Computed values

RbCsFCl (P4mm) (+1.5% uniaxial strain along [110]) was studied in LDA, where its computed band gap equals 4.46 eV.
Within PBE, ZrHfSiGe (Pmmm) (remark: doubtful: it includes the strain energy of another functional's geometry) is found to have an energy of formation of -0.52 eV per atom.
Within PET-OMAD-S (machine-learned potential), a two-dimensional crystal of gallium selenide (GaSe) is found to have an energy of formation of -0.55 eV per atom.
AgCoO2 (R-3m) (+1.5% uniaxial strain along [0001], other dimensions held) was studied in PBEsol, where its lowest optical phonon at the zone centre (negative if imaginary) equals 88.50 cm⁻¹.
Mg2Fe2OF6 (Fd-3m) was studied in r2SCAN, where its net moment equals 0.00 μB per atom.
Within PBE, Sc3InN4 (Pm-3m) (remark: without LO-TO splitting) is found to have a top optical phonon of 518 cm⁻¹.
SrSnO2S (P4/mmm) was studied in PBEsol, where its energy of formation equals -1.66 eV per atom.
zinc-blende germanium carbide (+3% biaxial strain in the (001) plane, other dimensions held) was studied in GW (G₀W₀@PBE), where its computed band gap equals 1.92 eV.
Co4YCeSi4 (C2/m) (-1% biaxial strain in the (001) plane) was studied in rVV10 (remark: doubtful), where its density of states within about 0.2 eV of the Fermi level equals 0.797 states/eV per atom.
Within PBE, Sn5CdO6 (Cm) is found to have a computed smallest direct gap of 1.345 eV.
HfZr2CN2 (P3m1) was studied in LAK, where its volume equals 12.5 Å³ per atom.
Within CHGNet 0.3.0 (machine-learned potential), GaInO3 (R32) (-2.25% biaxial strain in the (10-10) plane, other dimensions held) is found to have an energy relative to the unstrained cell of 13.25 meV/atom and a mean in-plane stress, positive in tension of -8.511 GPa.